First-principles data

InGaZnO4 in a low-density amorphous state at 5.53 g/cm³, O atom (neighbours Ga at 1.84 Å (which has 4 O), Zn at 1.96 Å (4 O), In at 2.04 Å (4 O); 2.08 Å from the defect) at an O vacancy (charge +1; the missing O was bonded to 2 In and 1 Ga; nearest metals In at 2.0 Å, In at 2.2 Å, Ga at 2.8 Å, Zn at 3.8 Å and Zn at 4.0 Å)
functional: LAK on r2SCAN geometries
remark: a learned potential made the glass; this form is never the stable one in HSE06
s-projected atomic spin population (PAW sphere): 0.005 electrons
atomic p spin population (PAW sphere): 0.050 electrons

amorphous GaZnO_x (Ga/Zn = 1/1), Ga atom (neighbours O at 1.82, 1.83, 1.92 and 1.92 Å; nearest metal Zn at 2.84 Å; 7.72 Å from the defect) at an O vacancy holding one H (charge 0; as H on metal; the missing O was bonded to 2 Ga and 2 Zn; nearest metals Zn at 1.9 Å, Zn at 2.0 Å, Ga at 2.4 Å, Ga at 2.4 Å and Zn at 3.1 Å)
functional: HSE06 on r2SCAN geometries
remark: a learned potential made the glass; this form is never the stable one in HSE06
s-projected atomic spin population (PAW sphere): 0.002 electrons
atomic p spin population (PAW sphere): 0.002 electrons
nd↑ − nd↓ in the atom's PAW sphere: 0.000 electrons

Ga2O3 (amorphous), O atom (neighbours Ga at 1.85 Å (which has 4 O), Ga at 1.89 Å (3 O), Ga at 2.02 Å (5 O); 3.1 Å from the defect) at an O vacancy (charge +1; the missing O was bonded to 3 Ga; nearest metals Ga at 1.9 Å, Ga at 2.0 Å, Ga at 2.2 Å, Ga at 3.1 Å and Ga at 3.3 Å)
functional: LAK on r2SCAN geometries
remark: a learned potential made the glass; this form is never the stable one in HSE06
s-projected atomic spin population (PAW sphere): 0.006 electrons
atomic p spin population (PAW sphere): 0.048 electrons

amorphous GaZnO_x (Ga/Zn = 5/1), Ga atom (neighbours O at 1.84, 1.86 and 1.89 Å; nearest metal Ga at 2.96 Å; 1.66 Å from the defect) with the most spin in its sphere at an O vacancy (charge +1; the missing O was bonded to 3 Ga; nearest metals Ga at 1.7 Å, Ga at 1.9 Å, Ga at 2.1 Å, Ga at 2.8 Å and Zn at 3.1 Å)
functional: HSE06 on r2SCAN geometries
remark: a learned potential made the glass; this form is never the stable one in HSE06
s-projected atomic spin population (PAW sphere): 0.097 electrons
atomic p spin population (PAW sphere): 0.104 electrons
nd↑ − nd↓ in the atom's PAW sphere: 0.013 electrons

amorphous InGaO_x (In/Ga = 1/5), O atom (neighbours Ga at 1.88 Å (which has 3 O), Ga at 1.89 Å (4 O), In at 2.19 Å (5 O); 2.31 Å from the defect) at an O vacancy holding one H (charge 0; as H on metal; the missing O was bonded to 1 In and 3 Ga; nearest metals Ga at 1.9 Å, Ga at 2.1 Å, In at 2.3 Å, Ga at 2.3 Å and In at 3.5 Å)
functional: LAK on r2SCAN geometries
remark: a learned potential made the glass; it may ionize in a larger cell; this form is never the stable one in HSE06
s-projected atomic spin population (PAW sphere): 0.008 electrons
atomic p spin population (PAW sphere): 0.043 electrons

amorphous mixed oxide of indium, gallium and zinc in the atomic proportions 2:1:3, Zn atom (neighbours O at 1.94, 1.95, 1.97 and 2.06 Å; nearest metal In at 3.06 Å; 2.56 Å from the defect) at an O vacancy holding one H (charge 0; as H on metal; the missing O was bonded to 2 In, 1 Ga and 1 Zn; nearest metals In at 1.7 Å, In at 1.8 Å, Ga at 2.5 Å, Zn at 2.6 Å and Zn at 3.2 Å)
functional: HSE06 on r2SCAN geometries
remark: a learned potential made the glass; this form is never the stable one in HSE06
s-projected atomic spin population (PAW sphere): -0.002 electrons
atomic p spin population (PAW sphere): -0.002 electrons
nd↑ − nd↓ in the atom's PAW sphere: 0.003 electrons

amorphous mixed oxide of indium, gallium and zinc in the atomic proportions 1:4:1, Ga atom (neighbours O at 1.81, 1.85, 1.87 and 1.90 Å; nearest metal Ga at 3.19 Å; 6.79 Å from the defect) at an O vacancy holding one H (charge 0; as H on metal; the missing O was bonded to 1 In, 2 Ga and 1 Zn; nearest metals Ga at 1.8 Å, Zn at 2.1 Å, In at 2.3 Å, Ga at 2.5 Å and Ga at 3.5 Å)
functional: DFT (r2SCAN)
remark: a learned potential made the glass; it may ionize in a larger cell; this form is never the stable one in HSE06
s-projected atomic spin population (PAW sphere): 0.010 electrons
atomic p spin population (PAW sphere): 0.006 electrons
nd↑ − nd↓ in the atom's PAW sphere: 0.001 electrons

amorphous InZnO_x (In/Zn = 1/2), O atom (neighbours Zn at 1.97 Å (which has 4 O), Zn at 2.02 Å (4 O), In at 2.17 Å (4 O), In at 2.34 Å (6 O); 2.89 Å from the defect) at an O vacancy (charge +1; the missing O was bonded to 2 In and 2 Zn; nearest metals In at 2.0 Å, Zn at 2.3 Å, Zn at 2.5 Å, In at 2.7 Å and Zn at 3.2 Å)
functional: DFT (r2SCAN)
remark: a learned potential made the glass; it may ionize in a larger cell; this form is never the stable one in HSE06
s-projected atomic spin population (PAW sphere): 0.007 electrons
atomic p spin population (PAW sphere): 0.059 electrons

amorphous In-Ga-Zn oxide (In:Ga:Zn = 1:1:2), In atom (neighbours O at 2.05, 2.09, 2.11, 2.14 and 2.18 Å; nearest metal Zn at 3.03 Å; 4.65 Å from the defect) at an O vacancy (charge +1; the missing O was bonded to 1 In and 2 Ga; nearest metals Ga at 1.8 Å, Ga at 1.8 Å, In at 2.3 Å, Zn at 3.1 Å and Ga at 3.4 Å)
functional: LAK on r2SCAN geometries
remark: a learned potential made the glass; this form is never the stable one in HSE06
s-projected atomic spin population (PAW sphere): 0.002 electrons
atomic p spin population (PAW sphere): 0.003 electrons
nd↑ − nd↓ in the atom's PAW sphere: 0.002 electrons

amorphous InZnO_x (In/Zn = 1/1), O atom (neighbours Zn at 1.99 Å (which has 4 O), Zn at 2.02 Å (4 O), Zn at 2.07 Å (4 O), In at 2.11 Å (5 O); 2.87 Å from the defect) at an O vacancy (charge +1; the missing O was bonded to 4 In; nearest metals In at 1.9 Å, In at 2.2 Å, In at 2.7 Å, In at 2.7 Å and Zn at 3.1 Å)
functional: HSE06 on r2SCAN geometries
remark: a learned potential made the glass; it may ionize in a larger cell; this form is never the stable one in HSE06
s-projected atomic spin population (PAW sphere): 0.008 electrons
atomic p spin population (PAW sphere): 0.057 electrons

amorphous GaZnO_x (Ga/Zn = 1/2), Zn atom (neighbours O at 1.93, 1.94, 1.96 and 1.97 Å; nearest metal Zn at 2.78 Å; 4.0 Å from the defect) at an O vacancy (charge +1; the missing O was bonded to 1 Ga and 3 Zn; nearest metals Zn at 2.0 Å, Zn at 2.1 Å, Zn at 2.3 Å, Zn at 3.0 Å and Ga at 3.0 Å)
functional: LAK on r2SCAN geometries
remark: a learned potential made the glass; this form is never the stable one in HSE06
s-projected atomic spin population (PAW sphere): -0.002 electrons
atomic p spin population (PAW sphere): -0.002 electrons
nd↑ − nd↓ in the atom's PAW sphere: 0.002 electrons

amorphous mixed oxide of indium, gallium and zinc in the atomic proportions 2:1:1, In atom (neighbours O at 2.11, 2.13, 2.15, 2.28, 2.29 and 2.48 Å; H at 2.03 Å; nearest metal Zn at 2.87 Å; 2.03 Å from the defect) at an O vacancy holding one H (charge 0; as H on metal; the missing O was bonded to 3 In and 1 Zn; nearest metals In at 1.8 Å, Zn at 2.1 Å, In at 2.2 Å, In at 2.4 Å and Ga at 3.3 Å)
functional: HSE06 on r2SCAN geometries
remark: a learned potential made the glass; it may ionize in a larger cell; this form is never the stable one in HSE06
s-projected atomic spin population (PAW sphere): 0.003 electrons
atomic p spin population (PAW sphere): 0.007 electrons
nd↑ − nd↓ in the atom's PAW sphere: 0.004 electrons

amorphous mixed oxide of indium, gallium and zinc in the atomic proportions 5:1:6, In atom (neighbours O at 2.08, 2.11, 2.12, 2.23 and 2.23 Å; nearest metal Zn at 2.92 Å; 4.81 Å from the defect) at an O vacancy (charge +1; the missing O was bonded to 2 In, 1 Ga and 1 Zn; nearest metals Ga at 1.8 Å, In at 2.0 Å, Zn at 2.4 Å, In at 2.7 Å and In at 3.6 Å)
functional: LAK on r2SCAN geometries
remark: a learned potential made the glass; this form is never the stable one in HSE06
s-projected atomic spin population (PAW sphere): 0.002 electrons
atomic p spin population (PAW sphere): 0.002 electrons
nd↑ − nd↓ in the atom's PAW sphere: 0.001 electrons

amorphous mixed oxide of indium, gallium and zinc in the atomic proportions 3:1:2, In atom (neighbours O at 2.08, 2.12, 2.15, 2.16 and 2.24 Å; nearest metal Zn at 3.17 Å; 2.75 Å from the defect) at interstitial H (charge 0; as H on metal; nearest metals Zn at 1.8 Å, In at 2.3 Å, In at 2.8 Å, Zn at 3.0 Å and Ga at 3.1 Å)
functional: DFT (r2SCAN)
remark: a learned potential made the glass; the structure isn't a minimum in HSE06; this form is never the stable one in HSE06
s-projected atomic spin population (PAW sphere): -0.003 electrons
atomic p spin population (PAW sphere): -0.003 electrons
nd↑ − nd↓ in the atom's PAW sphere: -0.001 electrons

amorphous Ga-Zn oxide (Ga:Zn = 2:1), O atom (neighbours Ga at 1.81 Å (which has 4 O), Ga at 1.90 Å (4 O), Ga at 2.14 Å (5 O); 2.38 Å from the defect) at an O vacancy (charge +1; the missing O was bonded to 2 Ga and 1 Zn; nearest metals Zn at 1.6 Å, Ga at 1.7 Å, Ga at 3.1 Å, Ga at 3.3 Å and Ga at 3.3 Å)
functional: HSE06 on r2SCAN geometries
remark: a learned potential made the glass; this form is never the stable one in HSE06
s-projected atomic spin population (PAW sphere): 0.006 electrons
atomic p spin population (PAW sphere): 0.063 electrons

amorphous In-Ga-Zn oxide (In:Ga:Zn = 5:1:3), O atom (neighbours Zn at 2.05 Å (which has 5 O), Zn at 2.21 Å (4 O), In at 2.23 Å (6 O), In at 2.37 Å (6 O); 2.5 Å from the defect) at interstitial H (charge 0; as H on metal; nearest metals Zn at 1.7 Å, In at 2.2 Å, Zn at 2.6 Å, Ga at 3.0 Å and Ga at 3.2 Å)
functional: LAK on r2SCAN geometries
remark: a learned potential made the glass; the structure isn't a minimum in HSE06; this form is never the stable one in HSE06
s-projected atomic spin population (PAW sphere): 0.005 electrons
atomic p spin population (PAW sphere): 0.137 electrons